{"compound": "H3PO4-mediated Si–N bond scission in the SiBN model cluster Si(NH2)3-NHBH2 in water", "system": "3 additional explicit water molecules, 1 M etchant, associative mechanism", "method": "ωB97M-V/C-PCM//B3LYP-D4", "remark": "this method missed its lab check; probably overstates the barrier, as another protonated group would leave first; ωB97M-V's Si-N barriers are far below those from measured etch rates", "Gibbs energy barrier at 25 °C (largest rise from the reactants or any minimum reached first) [kJ/mol]": 113.1, "log10 of the Eyring rate per bond in s⁻¹ (25 °C, 1 mol/L of etchant)": -7.0}
{"compound": "surface-bound HCOO on the (110) facet of molybdenum", "system": "cell cross-section 1.12 nm^2", "method": "optB88-vdW//rev-vdW-DF2", "remark": "lies above a mixture of thinner and denser layers in rev-vdW-DF2", "mean formation energy per adsorbate (5.3 per nm², against H2O(g), CH4(g) and H2(g)) [eV]": -0.15, "mean formation energy per adsorbate (8.9 per nm², against H2O(g), CH4(g) and H2(g)) [eV]": 0.37}
{"compound": "4H-SiC", "system": "vacancy–Al complex (VC–AlSi), 4H polytype, charge -2, spin 1/2, on the hexagonal site of Si and the quasi-cubic site of C, about Cs symmetry, nucleus: Si with 3 C at 1.90 to 1.94 Å, with the most spin, mean of 2 alike", "method": "r2SCAN on HSE06 geometries", "net spin on the atom (in its Voronoi cell) [electrons]": 0.246}
{"compound": "gaseous NiO", "system": "name: nickel monoxide", "method": "PBE0-D3(BJ)//ωB97X-D3(BJ)", "remark": "not checked against measurements; a ground state's spin is unsure", "adiabatic electron affinity [eV]": 1.46, "anion vertical detachment energy [eV]": 1.52}
{"compound": "amorphous Ga2O3", "system": "H atom (of a hydroxyl; nearest O at 0.975 and 1.89 Å; its O has Ga at 1.95 Å (which has 5 O), Ga at 1.96 Å (5 O)) at interstitial H (charge +1; as a hydroxyl; nearest metals Ga at 2.3 Å, Ga at 2.4 Å, Ga at 2.5 Å, Ga at 2.7 Å and Ga at 3.1 Å)", "method": "r2SCAN", "remark": "such values missed their lab check, which had only other elements; a learned potential made the glass", "quadrupole coupling C_Q of ²H [MHz]": 0.255, "field-gradient asymmetry η": 0.09}
{"compound": "gaseous SnH2(NMe2)2", "system": "name: bis(dimethylamido)dihydridotin", "method": "PBE0-D3(BJ)//ωB97X-D3(BJ)", "remark": "not checked against measurements", "vertical ionization energy [eV]": 7.50, "adiabatic ionization energy [eV]": 7.06}
{"compound": "anatase (TiO2)", "system": "Fe dopant on a Ti site (FeTi), most favourable atomic arrangement for each defect charge", "method": "HSE06", "remark": "the supercell may bias an open shell's anisotropy; it may have changed its form; not checked against measurements", "change in formation energy at -2% biaxial strain in the (001) plane (charge 0) [meV]": -28}
{"compound": "gas-phase reaction SiF3(NMe2) → SiF2(NMe2) + F", "method": "PBE0-D3(BJ)", "Si-F distance to the leaving ligand in the reactant [Å]": 1.581, "total Wiberg-Mayer bond order to the leaving ligand": 0.67, "relaxed force constant of the bond that breaks [N/m]": 559, "Bader charge on the leaving ligand in the reactant [e]": -0.85, "electronic dissociation energy to unrelaxed fragments [kJ/mol]": 663}
{"compound": "low-density a-InGaZnO4 model with ρ = 4.75 g·cm⁻³", "system": "In atom (neighbours O at 2.04, 2.16 and 2.16 Å; nearest metal Zn at 2.96 Å; 1.96 Å from the defect) with the most spin in its sphere at an O vacancy (charge +1; the missing O was bonded to 2 In and 1 Zn; nearest metals In at 2.0 Å, In at 2.5 Å, Zn at 2.7 Å, Ga at 3.3 Å and In at 3.6 Å)", "method": "LAK on r2SCAN geometries", "remark": "a learned potential made the glass; this form is never the stable one in HSE06", "net s spin on the atom (in its PAW sphere) [electrons]": 0.154, "net p spin on the atom (in its PAW sphere) [electrons]": 0.098, "net d spin on the atom (in its PAW sphere) [electrons]": -0.006}
{"compound": "monoclinic ZrO2", "space_group": "P21/c", "system": "Li on Zr's site, net spin 0 μB at charge -1 and 1 μB at charge -2", "method": "HISS", "remark": "one charge is never the lowest (negative U)", "mass-weighted displacement ΔQ between the charge states (-1/-2) [amu^½ Å]": 6.14, "largest displacement of an atom between the charge states (-1/-2) [Å]": 0.85}
{"compound": "gaseous IrO3⁻", "system": "anion of: iridium trioxide", "method": "ωB97M-V//ωB97X-D3(BJ)", "ground-state spin multiplicity": 3}
{"compound": "tetragonal (P42/nmc) phase of Hf0.5Zr0.5O2 doped with La on 6.25% of cation sites, with 1.56% of the O sites vacant for charge compensation", "system": "Hf15Zr15La2O63 SQS supercell, one configuration, matched to the polar phase's (111) plane at +2% biaxial strain, own lowest-energy orientation", "method": "PBEsol", "remark": "not checked against measurements; the tetragonal cell is distorted, and is tetragonal only on average", "mean optical permittivity": 5.25}
{"compound": "otherwise bare Si(001)-2×1 with one Ge atom in the nearest like top site that isn't bonded to the site", "system": "reaction SiH2Cl* → SiH2* + Cl* (decomposition of an adsorbed fragment; the group's Cl moves to a surface Si atom that is three or more bonds from its site, and its Si atom bonds to a surface Si atom that is two bonds from its site) at the two atoms of one dimer (Si-SiH2Cl and Si-Cl), periodic surface cell, 2.36 nm²", "method": "HSE06-D3(BJ)//r2SCAN+rVV10", "remark": "not checked against measurements", "reaction energy (to the product, at the best site found) [eV]": -0.88}
{"compound": "gaseous Si(CH3)3(OCH(CH2N(CH3)2)(CH3))", "system": "at 10 Pa with 100 Pa N2 as the bath gas", "method": "unimolecular rate theory on ωB97M(2)//PBE0-D3(BJ)", "remark": "the same calculation in ωB97M-V missed its lab check on main-group rates; faster routes may be missing", "log10 of an upper bound on the total one-step unimolecular decomposition rate in s⁻¹ (100 °C)": -22.8, "log10 of an upper bound on the total one-step unimolecular decomposition rate in s⁻¹ (200 °C)": -14.4, "log10 of an upper bound on the total one-step unimolecular decomposition rate in s⁻¹ (300 °C)": -8.1, "log10 of an upper bound on the total one-step unimolecular decomposition rate in s⁻¹ (400 °C)": -3.7, "temperature at which an upper bound on the total one-step unimolecular decomposition rate reaches 0.01 s⁻¹ [°C]": 445}
{"compound": "B substituting for one W atom at a depth of 5.1 Å in Si-terminated tetragonal WSi2(112)", "system": "optimized geometry has B off its nominal site", "method": "RPBE on rescaled rev-vdW-DF2 geometries", "remark": "the same calculation in rev-vdW-DF2 missed its lab check on pure metals", "substitution energy (B taken from gaseous BH3 minus 3/2 H2, W returned to solid W) [eV]": 3.59}
{"compound": "reaction Ti(N(CH3)2)(NH2)(Cp)* → Ti(N(CH3)2)Cp(NH)* + H* on N/Ti-terminated TiN(100)", "method": "harmonic transition-state theory on optB88-vdW//rev-vdW-DF2", "remark": "the same calculation in rev-vdW-DF2 missed its lab check on barriers", "log10 of the forward rate constant in s⁻¹ (200 °C)": 3.5, "log10 of the forward rate constant in s⁻¹ (300 °C)": 5.1, "log10 of the forward rate constant in s⁻¹ (400 °C)": 6.3, "log10 of the backward rate constant in s⁻¹ (300 °C, per site at unit coverages)": 6.1}
{"compound": "Si-O acid hydrolysis of SiF3-OH by H3O⁺(aq)", "system": "3 additional explicit water molecules, 1 M etchant, associative mechanism", "method": "ωB97M-V/SMD//B3LYP-D4", "remark": "this method missed its lab check; probably too high, as the hydronium must stay beside the bond", "electronic energy of the product complex relative to the separated reactants [kJ/mol]": -28.8}
{"compound": "gaseous ZrF(NH2)", "system": "name: amidofluorozirconium", "method": "PBE0-D3(BJ)//ωB97X-D3(BJ)", "remark": "the singlet is spin-contaminated, so the true gap may differ much; a ground state's spin is unsure", "electronic energy of the singlet relative to the triplet [eV]": 0.10}
{"compound": "CH3CO* → CH2CO* + H* on Co(0001)", "method": "rev-vdW-DF2", "remark": "not checked against measurements", "reaction energy (each species adsorbed separately) [eV]": 0.13}
{"compound": "Cu adatom on free-standing O-doped 1H-TaS2 monolayer (one upper-face S replaced by O)", "system": "adsorbed from below", "method": "rev-vdW-DF2", "remark": "the same calculation in r2SCAN+rVV10 missed its lab check", "height above the sheet's mid-plane [Å]": -2.68}
{"compound": "monoclinic HfO2", "space_group": "P21/c", "system": "Ca on Hf's site, charge -2, no free-carrier scattering, 1e20 defects/cm³", "method": "r2SCAN + T-matrix and Boltzmann transport", "remark": "this method missed its lab check on dopants that give free carriers; the defect's scattering is probably a little low; the host's anharmonic force constants fit less well than usual", "mean phonon-defect scattering rate from the force-constant change alone (1.5 THz) [ns⁻¹]": 1.9, "mean phonon-defect scattering rate from the force-constant change alone (2 THz) [ns⁻¹]": 6.6, "mean phonon-defect scattering rate from the force-constant change alone (3 THz) [ns⁻¹]": 30, "mean phonon-defect scattering rate from the force-constant change alone (4 THz) [ns⁻¹]": 46, "mean phonon-defect scattering rate from the force-constant change alone (6 THz) [ns⁻¹]": 74, "mean phonon-defect scattering rate from the force-constant change alone (8 THz) [ns⁻¹]": 79}
{"compound": "Al(CH3)2Cl* → Al(CH3)2* + Cl* on Ni(111)", "method": "RPBE//rev-vdW-DF2", "remark": "a bond is so stretched that an adsorbate may be little more than its pieces; a pose with a barely broken bond is lower; the path may not begin at the reactant's pose; it probably has a faster way to split; the top lies below the separated reactants or products", "activation barrier from the adsorbed reactant [eV]": -0.02}
{"compound": "reaction SiHCl2* → SiCl2* + H* on Si-terminated ZrSi2(021) (axes c < a < b)", "method": "optB88-vdW//rev-vdW-DF2", "remark": "the same calculation in rev-vdW-DF2 missed its lab check; the barrier may be too low, as DFT didn't follow the whole path", "activation barrier from the adsorbed reactant [eV]": 0.53}
{"compound": "substitutional Bi on the S site in freestanding 2H-WS2 monolayer", "method": "r2SCAN+rVV10", "remark": "a lower bound, as the guest's own compounds aren't counted; not checked against measurements", "formation energy when neutral (W-rich, with Bi from solid Bi) [eV]": 1.76, "formation energy when neutral (S-rich, with Bi from solid Bi) [eV]": 3.04}
{"compound": "reaction OH* → H* + O* on Si-terminated tetragonal MoSi2(112) precovered with 14.5 O per nm²", "system": "cell cross-section 1.24 nm^2", "method": "optB88-vdW//rev-vdW-DF2", "remark": "the same calculation in rev-vdW-DF2 missed its lab check on clean surfaces' barriers; the layer has a lower arrangement that the search missed; the surface itself rearranges; counts from the reactant's rearranged layer; the top may be too high, as its layer is in a higher form than the reactant's; may include a further rebuilding of the surface", "energy of the transition state less that on the clean surface, both relative to the gas [eV]": 0.00}
{"compound": "clean (10-10)-oriented GaN surface", "system": "surface Ga atom (bonded to 3 N, and to N of the adsorbate; 0.1 Å above the adsorbate-free surface's top heavy atom) beside the adsorbed product of the step SiMe3(NMe2) → SiMe3* + NMe2*, adsorbate coverage of 1.01 per nm²", "method": "PBEsol ΔSCF on r2SCAN+rVV10 geometries", "remark": "its lab check passed, but had no case like this; its calibration, in a metal, may not carry over; the product may have lower forms", "core-level Ga 2p3/2 binding energy (from the vacuum level of the adsorbate-free surface, calibrated to one measured line) [eV]": 1121.63}
{"compound": "Ta-site vacancy in a-Ru37Ta37N26", "system": "arithmetic mean over sites", "method": "PBEsol on r2SCAN geometries", "remark": "not checked against measurements; a learned potential made the glass; only 2 sites gave a value; sites were chosen for an easy hop of the host's atom", "barrier for a neighbouring Ta atom to hop in [eV]": 1.56}
{"compound": "Al(CH3CH(CH2)CH3)2Cp adsorbate on the (110) face of IrAl terminated by aluminum and iridium", "method": "optB88-vdW//rev-vdW-DF2", "remark": "the same calculation in rev-vdW-DF2 missed its lab check on binding energies", "harmonic free energy of adsorption at 10 Pa (200 °C) [eV]": -1.31, "harmonic free energy of adsorption at 10 Pa (300 °C) [eV]": -0.96, "harmonic free energy of adsorption at 10 Pa (400 °C) [eV]": -0.60}
{"compound": "amorphous indium gallium zinc oxide with an atomic ratio of In:Ga:Zn = 5:1:3", "system": "In atom (neighbours O at 2.07, 2.18, 2.19, 2.29 and 2.47 Å; H at 1.83 Å; nearest metal Zn at 2.86 Å; 1.83 Å from the defect) at interstitial H (charge -1; as H on metal; nearest metals In at 1.8 Å, Zn at 1.9 Å, In at 2.3 Å, Ga at 2.5 Å and Zn at 3.4 Å)", "method": "LAK on r2SCAN geometries", "remark": "such values missed their lab check, which had only other elements; a learned potential made the glass; usually not the lowest form at this charge", "quadrupole coupling C_Q of ¹¹⁵In [MHz]": -290, "field-gradient asymmetry η": 0.01}
{"compound": "SOCl2 adsorbed on amorphous SiO2 with 4.1 OH per nm²", "system": "coverage 0.69 per nm², intact", "method": "HSE06-D3//r2SCAN+rVV10", "remark": "the same calculation in r2SCAN+rVV10 missed its lab check; one small patch, and a learned potential made the glass; the surface is metastable, as it has a lower form", "adsorption energy (negative if bound) [eV]": -0.82}
{"compound": "the gas-phase reaction SnMe3(nPr) → SnHMe3 + propene", "method": "ωB97M-V//PBE0-D3(BJ)", "remark": "not checked against measurements", "activation enthalpy at 298 K (one step) [kJ/mol]": 312.2, "Gibbs energy of activation at 298 K and 1 bar (one step) [kJ/mol]": 314, "Gibbs energy of activation at 500 K and 1 bar (one step) [kJ/mol]": 314, "Gibbs energy of activation at 700 K and 1 bar (one step) [kJ/mol]": 314}
{"compound": "the aqueous cleavage of the Si-N bond of Si(NH2)(OH)2-NH2 (a cluster model of silicon nitride) by acid hydrolysis with H3O⁺", "system": "3 further explicit waters, etchant at 1 mol/L, an alternative to the lowest path found, associative path", "method": "ωB97M-V/SMD//B3LYP-D4", "remark": "this method missed its lab check; ωB97M-V's Si-N barriers are far below those from measured etch rates", "Gibbs energy barrier at 25 °C (largest rise from the reactants or any minimum reached first) [kJ/mol]": 29.2}